Task: estimate the LDA result for the monoclinic TiNb2Al9(100) surface (space group C2/m) (13.6-Å-thick slab).
Answer: WF 4.49 eV